Simulation summary

| Compound | Case | Theory | Remark | Result |
|---|---|---|---|---|
| gaseous Al(NH2) | name: amidoaluminium | binary-encounter-Bethe (BEB) theory on Hartree-Fock orbitals with an ωB97M-V threshold | not checked against measurements | total electron ionization (EI) cross-section maximum 6.27 Å²; energy of the electron-impact ionisation cross-section maximum 57 eV |
| gaseous NC4H8 | name: the neutral radical of the pyrrolidino ligand | binary-encounter-Bethe (BEB) theory on Hartree-Fock orbitals with an ωB97M-V threshold | - | total electron ionization (EI) cross-section maximum 11.6 Å² |
| gaseous Al(dmae) | name: (2-dimethylaminoethoxo)aluminium | binary-encounter-Bethe (BEB) theory on Hartree-Fock orbitals with an ωB97M-V threshold | not checked against measurements | total electron ionization (EI) cross-section maximum 16.8 Å²; energy of the electron-impact ionisation cross-section maximum 72 eV |
| gaseous SiEt3 | name: triethylsilicon | binary-encounter-Bethe (BEB) theory on Hartree-Fock orbitals with an ωB97M-V threshold | not checked against measurements | total electron ionization (EI) cross-section maximum 20.2 Å²; energy of the electron-impact ionisation cross-section maximum 70 eV |
| gaseous CoCl2(OMe2) | name: dichloro(dimethyl ether)cobalt | binary-encounter-Bethe (BEB) theory on Hartree-Fock orbitals with an ωB97M-V threshold | not checked against measurements; Hartree-Fock's electronic state may differ from DFT's | total electron ionization (EI) cross-section maximum 15.8 Å²; energy of the electron-impact ionisation cross-section maximum 80 eV |
| gaseous Mg(NH2)(OiPr) | name: amido(isopropoxo)magnesium | binary-encounter-Bethe (BEB) theory on Hartree-Fock orbitals with an ωB97M-V threshold | not checked against measurements | total electron ionization (EI) cross-section maximum 14.9 Å²; energy of the electron-impact ionisation cross-section maximum 76 eV |
| gaseous TeO2Cl | name: chlorodioxotellurium | binary-encounter-Bethe (BEB) theory on Hartree-Fock orbitals with an ωB97M-V threshold | not checked against measurements | total electron ionization (EI) cross-section maximum 9.14 Å²; energy of the electron-impact ionisation cross-section maximum 82 eV |
| gaseous Fe(PF3)3 | name: tris(trifluorophosphine)iron | binary-encounter-Bethe (BEB) theory on Hartree-Fock orbitals with an ωB97M-V threshold | not checked against measurements; Hartree-Fock's electronic state may differ from DFT's | total electron ionization (EI) cross-section maximum 17.5 Å²; energy of the electron-impact ionisation cross-section maximum 116 eV |
| gaseous WO(OMe)2 | name: dimethoxooxotungsten | binary-encounter-Bethe (BEB) theory on Hartree-Fock orbitals with an ωB97M-V threshold | not checked against measurements; Hartree-Fock's electronic state may differ from DFT's | total electron ionization (EI) cross-section maximum 14.3 Å²; energy of the electron-impact ionisation cross-section maximum 84 eV |
| gaseous Ir(acac)(cod) | name: (acetylacetonato)(1,5-cyclooctadiene)iridium | binary-encounter-Bethe (BEB) theory on Hartree-Fock orbitals with an ωB97M-V threshold | not checked against measurements; Hartree-Fock's electronic state may differ from DFT's | total electron ionization (EI) cross-section maximum 39.8 Å²; energy of the electron-impact ionisation cross-section maximum 77 eV |
| gaseous ZnMe(CH2Ph) | name: (benzyl)(methyl)zinc | binary-encounter-Bethe (BEB) theory on Hartree-Fock orbitals with an ωB97M-V threshold | not checked against measurements | total electron ionization (EI) cross-section maximum 21.1 Å²; energy of the electron-impact ionisation cross-section maximum 74 eV |
| gaseous SiHCl2Br | name: bromodichlorosilane | binary-encounter-Bethe (BEB) theory on Hartree-Fock orbitals with an ωB97M-V threshold | not checked against measurements | total electron ionization (EI) cross-section maximum 12.6 Å²; energy of the electron-impact ionisation cross-section maximum 68 eV |